Calculated properties

cubic Te (Pm-3m) by PET-OMAD-S (machine-learned potential) → relative energy vs. the P3121 polymorph 1.43 meV per atom
trigonal Se (P3221) by PET-OMat-S+D3(BJ) (machine-learned potential) → relative energy vs. the P3121 polymorph 57.57 meV per atom